Computed values

| formula | symmetry | theory | heat of formation [eV per atom] | experiment |
|---|---|---|---|---|
| CaSn₃ | Pm3̄m | r2SCAN | -0.36 | formation enthalpy = -180 kJ/mol |